{"formula": "cubic Mo", "sg": "Im-3m, cubic", "case": "O_i–S_Mo defect pair, supercell size: 108 sites", "xc": "RPBE on rescaled r2SCAN geometries", "remark": "not checked against measurements; the interaction reaches far, so further shells and periodic images may matter", "binding energy (most stable structure identified, positive for attraction and negative for repulsion) [eV]": 1.702}
{"formula": "cubic Ag", "sg": "Fm-3m, cubic", "case": "In_Ag–Mn_Ag defect pair, supercell of 108 sites, pair distance 5.05 Å, ideal sites 5.03 Å apart, 2 shared host neighbours", "xc": "RPBE on rescaled r2SCAN geometries", "remark": "the same calculation in r2SCAN missed its lab check on indium's pairs in Cu and Ag", "pair binding energy (positive when binding is favorable) [eV]": 0.015}